DFT results

1. In2Ga2P3As, (11-20) thin film, roughly 10 angstroms thick, using the ordered phase's crystallographic axes: GGA-PBEsol lattice parameter a 6.963 Å, unit cell dimension b 13.34 Å, average distance from each atom to its closest neighbor 2.421 Å, z_max − z_min of the atomic positions 9.003 Å
2. WNi6Ga (P4/mmm, No. 123): r²SCAN lattice parameter a 3.569 Å, lattice parameter c 7.120 Å